1. BaCeAgSeS2 in Cmcm: r²SCAN+rVV10 ⟨V_Bader⟩(Ag) 19.9 Å^3, ⟨V_Bader⟩(Ba) 27.2 Å^3, ⟨V_Bader⟩(Ce) 20.3 Å^3, ⟨V_Bader⟩(Se) 30.5 Å^3, ⟨V_Bader⟩(S) 31.4 Å^3
2. Ta3V3Sn2 in R32: r²SCAN ⟨V_Bader⟩(Ta) 18.2 Å^3, ⟨V_Bader⟩(V) 12.6 Å^3, ⟨V_Bader⟩(Sn) 21.8 Å^3
3. YMgRhAu in F-43m, cubic: r²SCAN ⟨V_Bader⟩(Y) 14.0 Å^3, ⟨V_Bader⟩(Mg) 6.1 Å^3, ⟨V_Bader⟩(Rh) 27.1 Å^3, ⟨V_Bader⟩(Au) 28.9 Å^3
4. Na4(O2)3 in Cc: r²SCAN ⟨V_Bader⟩(Na) 8.0 Å^3, ⟨V_Bader⟩(O) 14.3 Å^3
5. KNiUS3 in Cmcm: r²SCAN ⟨V_Bader⟩(K) 21.0 Å^3, ⟨V_Bader⟩(Ni) 12.9 Å^3, ⟨V_Bader⟩(U) 18.9 Å^3, ⟨V_Bader⟩(S) 28.6 Å^3
6. C14H10ClN3Pd in C2/c, monoclinic: r²SCAN+rVV10 ⟨V_Bader⟩(Pd) 17.7 Å^3, ⟨V_Bader⟩(C) 10.4 Å^3, ⟨V_Bader⟩(N) 11.1 Å^3, ⟨V_Bader⟩(H) 6.6 Å^3, ⟨V_Bader⟩(Cl) 34.1 Å^3
7. SrBeF4 in P2_1/c, monoclinic: r²SCAN ⟨V_Bader⟩(Sr) 16.3 Å^3, ⟨V_Bader⟩(Be) 1.3 Å^3, ⟨V_Bader⟩(F) 14.1 Å^3
8. Cu4SnP10 in R3m: r²SCAN ⟨V_Bader⟩(Cu) 15.2 Å^3, ⟨V_Bader⟩(Sn) 23.5 Å^3, ⟨V_Bader⟩(P) 18.7 Å^3
9. AgSeO4 in Pnma, orthorhombic: r²SCAN ⟨V_Bader⟩(Ag) 15.7 Å^3, ⟨V_Bader⟩(Se) 8.6 Å^3, ⟨V_Bader⟩(O) 15.6 Å^3
10. SnAtBr in Pnma, orthorhombic: r²SCAN+rVV10 ⟨V_Bader⟩(Sn) 26.0 Å^3, ⟨V_Bader⟩(At) 47.1 Å^3, ⟨V_Bader⟩(Br) 33.2 Å^3
11. Fr2MnI6 in Fm-3m, cubic: r²SCAN+U+rVV10 ⟨V_Bader⟩(Fr) 41.5 Å^3, ⟨V_Bader⟩(Mn) 12.2 Å^3, ⟨V_Bader⟩(I) 46.0 Å^3
12. Zr2NiIr in Amm2, orthorhombic: r²SCAN ⟨V_Bader⟩(Zr) 13.9 Å^3, ⟨V_Bader⟩(Ni) 18.2 Å^3, ⟨V_Bader⟩(Ir) 24.4 Å^3
13. Y6Pt2C in P2_1/c, monoclinic: r²SCAN ⟨V_Bader⟩(Y) 19.9 Å^3, ⟨V_Bader⟩(Pt) 41.8 Å^3, ⟨V_Bader⟩(C) 19.6 Å^3
14. VNi12Cu3 in P4/mmm, tetragonal: r²SCAN ⟨V_Bader⟩(V) 8.9 Å^3, ⟨V_Bader⟩(Ni) 10.9 Å^3, ⟨V_Bader⟩(Cu) 10.5 Å^3
15. Y3ScCu4 in P4/mmm, tetragonal: r²SCAN ⟨V_Bader⟩(Y) 16.7 Å^3, ⟨V_Bader⟩(Sc) 11.9 Å^3, ⟨V_Bader⟩(Cu) 24.1 Å^3
16. Ti2VZn in P4/mmm, tetragonal: r²SCAN ⟨V_Bader⟩(Ti) 12.6 Å^3, ⟨V_Bader⟩(V) 18.5 Å^3, ⟨V_Bader⟩(Zn) 19.1 Å^3
17. Sr2Pt6GaB in R-3m, rhombohedral: r²SCAN ⟨V_Bader⟩(Sr) 17.2 Å^3, ⟨V_Bader⟩(Pt) 21.9 Å^3, ⟨V_Bader⟩(Ga) 13.3 Å^3, ⟨V_Bader⟩(B) 5.5 Å^3
18. Ba2CaO2F2 in I4/mmm, tetragonal: r²SCAN ⟨V_Bader⟩(Ba) 26.3 Å^3, ⟨V_Bader⟩(Ca) 10.8 Å^3, ⟨V_Bader⟩(O) 15.4 Å^3, ⟨V_Bader⟩(F) 18.6 Å^3
19. Ta5Al in Cmmm, orthorhombic: r²SCAN ⟨V_Bader⟩(Ta) 18.3 Å^3, ⟨V_Bader⟩(Al) 14.4 Å^3
20. Cs2PaUS6 in Fm-3m, cubic: r²SCAN+rVV10 ⟨V_Bader⟩(Cs) 34.8 Å^3, ⟨V_Bader⟩(Pa) 18.7 Å^3, ⟨V_Bader⟩(U) 18.4 Å^3, ⟨V_Bader⟩(S) 30.3 Å^3
21. Ti3Ge in I-4, tetragonal: r²SCAN ⟨V_Bader⟩(Ti) 14.2 Å^3, ⟨V_Bader⟩(Ge) 24.5 Å^3
22. Y4Pd2O in I4/mmm, tetragonal: r²SCAN ⟨V_Bader⟩(Y) 17.1 Å^3, ⟨V_Bader⟩(Pd) 36.6 Å^3, ⟨V_Bader⟩(O) 13.0 Å^3
23. Ca2Ga in Pnma: r²SCAN ⟨V_Bader⟩(Ca) 17.4 Å^3, ⟨V_Bader⟩(Ga) 52.5 Å^3
24. La4Bi2N in I4/mmm: r²SCAN+rVV10 ⟨V_Bader⟩(La) 25.3 Å^3, ⟨V_Bader⟩(Bi) 47.4 Å^3, ⟨V_Bader⟩(N) 15.1 Å^3